Q: What does PET-MAD-S 1.6 (machine-learned potential) give for In₂AsSb (Pmn2₁, orthorhombic)?
A: The volume is 31.5 Å³ per atom.